Calculated properties

[r2SCAN on r2SCAN+rVV10 geometries] F/a-Al2O3 at 7.2 F atoms nm⁻², surface O atom (bonded to O and 3 Al; 3.6 Å below the adsorbate-free surface's top heavy atom) beside reacted XeF2 (split into Xe (with no bond to the surface) and 2 × F (on Al)), surface coverage 0.90 nm⁻² (remark: one small patch, and a learned potential made the glass; the surface is metastable, as it has a lower form; other products may be lower; less sure, as electrons probably drifted into a level that the hole pulls down): net Bader charge of the core-ionized oxygen atom, core-hole charge included = -0.58 e
[r2SCAN on r2SCAN+rVV10 geometries] α-cristobalite SiO2(101) surface with 4.9 single silanol groups per nm², surface O atom (bonded to Si, and to Ga of the adsorbate; 0.3 Å below the adsorbate-free surface's top heavy atom) beside the adsorbed product of the step O-H* + GaMe3 → O-GaMe2* + CH4, surface coverage 0.61 nm⁻² (remark: the product may have lower forms): ground-state partial charge on O from Bader analysis = -1.51 e, net Bader charge of the core-ionized oxygen atom, core-hole charge included = -0.85 e
[r2SCAN on r2SCAN+rVV10 geometries] hydroxylated m-HfO2(-111) with terminal and bridging OH coverages of 2.3 and 2.3 nm⁻², surface O atom (bonded to 3 Hf, and to Hf of the adsorbate; 0.9 Å below the adsorbate-free surface's top heavy atom) beside the adsorbed product of the step O-H* + O-HfBr3* → (O)2HfBr2* + HBr (earlier: HfBr4 binds at O-H and loses Br as HBr), surface coverage 0.76 nm⁻² (remark: the product may have lower forms): ground-state partial charge on O from Bader analysis = -1.35 e, net Bader charge of the core-ionized oxygen atom, core-hole charge included = -0.83 e
[r2SCAN on r2SCAN+rVV10 geometries] bare, unpassivated amorphous InGaZnO4, surface O atom (bonded to Ga, Zn and In; 2.0 Å below the surface's top heavy atom) (remark: one small patch, and a learned potential made the glass): ground-state partial charge on O from Bader analysis = -1.25 e, net Bader charge of the core-ionized oxygen atom, core-hole charge included = -0.77 e